With r2SCAN+rVV10, we obtain for the reaction Hf* + TaCl5(g) → [1 Ta in Hf's place, with 1 Cl adsorbed]* + HfCl4(g) at a top Hf atom (originally bonded to 5 O) on bare amorphous HfO2 (1.19 nm² cell) (remark: not checked against measurements; one patch of a glass that a learned potential made) a ΔE_rxn of the conversion of -1.19 eV.

Calculations on the reaction Al* + BF3(g) → [1 B in Al's place]* + AlF3(g) at a top Al atom (originally bonded to 3 O) on adsorbate-free amorphous Al2O3 (1.11 nm² cell) with RPBE//r2SCAN+rVV10 (remark: not checked against measurements; one patch of a glass that a learned potential made) yield a ΔE_rxn of the conversion of -0.50 eV.

Calculations on the reaction Zr* + NbCl5(g) → [1 Nb in Zr's place, with 1 Cl adsorbed]* + ZrCl4(g) at a top Zr atom (originally bonded to 6 O) on clean (-111)-oriented slab of monoclinic ZrO2 (1.33 nm² cell) with rev-vdW-DF2//r2SCAN+rVV10 (remark: not checked against measurements) yield a ΔE_rxn of the conversion of -0.99 eV.

Calculations on the reaction Zn* + In(CH3)3(g) → [1 In in Zn's place, with 1 CH3 adsorbed]* + Zn(CH3)2(g) at a top Zn atom (originally bonded to 3 O) on bare (10-10) surface of wurtzite ZnO (1.34 nm² cell) with RPBE//r2SCAN+rVV10 (remark: not checked against measurements) yield a ΔE_rxn of the conversion of -0.77 eV.

Calculations on the reaction Ti* + 2 BBr3(g) → [2 B in Ti's place, with 2 Br adsorbed]* + TiBr4(g) at a top Ti atom (originally bonded to 5 O) on adsorbate-free rutile-type TiO2(110) (1.15 nm² cell) with r2SCAN+rVV10 (remark: not checked against measurements; sensitive to the slab's thickness) yield a ΔE_rxn of the conversion of -3.85 eV.

With ωB97M-V//r2SCAN+rVV10, we obtain for the reaction Mg* + BBr3(g) → [1 B in Mg's place, with 1 Br adsorbed]* + MgBr2(g) at a top Mg atom (originally bonded to 5 O) on clean MgO(100) slab (1.41 nm² cell) (remark: not checked against measurements) a ΔE_rxn of the conversion of -0.04 eV.

With HSE06-D3(BJ)//r2SCAN+rVV10, we obtain for the reaction Ga* + WCl6(g) → [1 W in Ga's place, with 3 Cl adsorbed]* + GaCl3(g) at a top Ga atom (originally bonded to 3 O) on bare β-Ga2O3(010) (1.37 nm² cell) (remark: not checked against measurements; the surface is metastable, as it has a lower form) a ΔE_rxn of the conversion of -6.60 eV.

Calculations on the reaction In* + Al(CH3)3(g) → [1 Al in In's place]* + In(CH3)3(g) at a top In atom (originally bonded to 5 O) on bare bixbyite In2O3(111) (1.78 nm² cell) with ωB97M-V//r2SCAN+rVV10 (remark: not checked against measurements) yield a ΔE_rxn of the conversion of -1.61 eV.

Calculations on the reaction Y* + SiCl4(g) → [1 Si in Y's place, with 1 Cl adsorbed]* + YCl3(g) at a top Y atom (originally bonded to 5 O) on bare bixbyite-type Y2O3(111) (1.94 nm² cell) with ωB97M-V//r2SCAN+rVV10 (remark: not checked against measurements) yield a ΔE_rxn of the conversion of -2.05 eV.

Calculations on the reaction Sn* + TiF4(g) → [1 Ti in Sn's place]* + SnF4(g) at a top Sn atom (originally bonded to 5 O) on adsorbate-free rutile-type SnO2(110) (1.29 nm² cell) with HSE06-D3(BJ)//r2SCAN+rVV10 (remark: not checked against measurements; sensitive to the slab's thickness) yield a ΔE_rxn of the conversion of 1.70 eV.